Calculated properties

Q: What does r2SCAN+rVV10 with HSE06 band edges give for I4/mmm Nd2O2Te(101) on Pbam Pb3O4(110) (remark: 4f levels left out)?
A: The valence band discontinuity ΔEv (positive if higher in Nd2O2Te) is 1.48 eV and the conduction band discontinuity ΔEc (positive if higher in Nd2O2Te) is 1.91 eV.

Task: estimate the r2SCAN+rVV10 with HSE06 band edges result for BP(110) (F-43m) on a Si3N4(10-10) (P63/m) substrate.
Answer: valence band discontinuity ΔEv (positive if higher in BP) 1.31 eV and conduction band discontinuity ΔEc (positive if higher in BP) -2.53 eV

Q: What does r2SCAN+rVV10 with HSE06 band edges give for GaP(110) (F-43m) on a SrN6(001) (Fddd) substrate?
A: The valence band discontinuity ΔEv (positive if higher in GaP) is 2.41 eV and the conduction band discontinuity ΔEc (positive if higher in GaP) is -0.29 eV.

Task: estimate the HSE06 result for P-4m2 InGaAs2(001) [zincblende (100)] on I-42d CdGeAs2(100), fit 4 (remark: not checked against measurements).
Answer: valence band discontinuity ΔEv (positive if higher in InGaAs2) -0.02 eV and conduction band discontinuity ΔEc (positive if higher in InGaAs2) 0.11 eV

Q: What does r2SCAN+rVV10 with HSE06 band edges give for Ca4As2O(001) (I4/mmm) on a MgV2O6(001) (C2/m) substrate?
A: The valence band discontinuity ΔEv (positive if higher in Ca4As2O) is 3.38 eV and the conduction band discontinuity ΔEc (positive if higher in Ca4As2O) is 1.26 eV.

Q: What does r2SCAN+rVV10 with HSE06 band edges give for ZnSnSb2(101) (I-42d) on a TiO2(110) (P42/mnm) substrate?
A: The valence band discontinuity ΔEv (positive if higher in ZnSnSb2) is 2.98 eV and the conduction band discontinuity ΔEc (positive if higher in ZnSnSb2) is -0.03 eV.

Q: What does r2SCAN+rVV10 with HSE06 band edges give for Sr3V2O8(01-12) (R-3m) on a KErTe2(10-14) (R-3m) substrate (remark: 4f levels left out)?
A: The valence band discontinuity ΔEv (positive if higher in Sr3V2O8) is -3.71 eV and the conduction band discontinuity ΔEc (positive if higher in Sr3V2O8) is -0.13 eV.

Task: estimate the r2SCAN+rVV10 with HSE06 band edges result for TlAgTe(101) (Pnma) on a HfZrO4(102) (P21) [ferroelectric hafnia (210)] substrate.
Answer: valence band discontinuity ΔEv (positive if higher in TlAgTe) 3.12 eV and conduction band discontinuity ΔEc (positive if higher in TlAgTe) -1.72 eV

Q: What does r2SCAN+rVV10 with HSE06 band edges give for LaSF(001) (P4/nmm) on a SrO2(001) (I4/mmm) substrate?
A: The valence band discontinuity ΔEv (positive if higher in LaSF) is -0.71 eV and the conduction band discontinuity ΔEc (positive if higher in LaSF) is -3.06 eV.

Q: What does r2SCAN+rVV10 with HSE06 band edges give for MgF2(110) (P42/mnm) on a ZrS2(0001) (P-3m1) substrate?
A: The valence band discontinuity ΔEv (positive if higher in MgF2) is -4.68 eV and the conduction band discontinuity ΔEc (positive if higher in MgF2) is 3.28 eV.

Q: What does r2SCAN+rVV10 with dielectric-dependent hybrid r2SCAN band edges give for SiC(110) (F-43m) on a GaN(110) (F-43m) substrate?
A: The valence band discontinuity ΔEv (positive if higher in SiC) is 0.81 eV.
In experiments on the interface of SiC with GaN, the valence band offset is 1.02 eV (in size, on 6H-SiC, type-II).

Q: What does r2SCAN+rVV10 with dielectric-dependent hybrid r2SCAN band edges give for ZnSnP2(110) (I-42d) on an AlP(110) (F-43m) substrate (remark: not checked against measurements)?
A: The valence band discontinuity ΔEv (positive if higher in ZnSnP2) is 0.85 eV and the conduction band discontinuity ΔEc (positive if higher in ZnSnP2) is 0.09 eV.